DFT results

Compound & System & Method & Remark & Nuclear quadrupole coupling constant C_Q of ¹⁷O [MHz] \\
\hline
amorphous InGaZnO4 (cooled at 270 K/ps) & O atom (bonded to 2 In and 1 Zn; 3.99 Å from the defect) at interstitial H (charge -1; as H on metal; nearest metals In at 1.9 Å, In at 1.9 Å, Zn at 2.9 Å, Ga at 3.1 Å and Zn at 3.7 Å) & LAK on r2SCAN geometries & such values missed their lab check; a learned potential made the glass; usually not the lowest form at this charge & 4.76 \\